Simulation summary

Calculations on Mo(C6H6)2 adsorbed on a full inhibitor layer of (dimethylamino)trimethylsilane (bound by SiMe3(NMe2) + H* → SiC3H9* + C2H7N; 2.7 per nm²), less one molecule per cell, on amorphous Al2O3 with 7.2 OH per nm² (1.11 nm² cell) with r2SCAN+rVV10 (remark: one patch of a glass that a learned potential made; the slab has a lower form) yield a shortest distance from the molecule's C to the surface's Al of 2.94 Å, a height of the precursor's Mo above the undisturbed layer's top heavy atom of -0.2 Å and a net Bader charge of the adsorbed molecule of 0.04 e.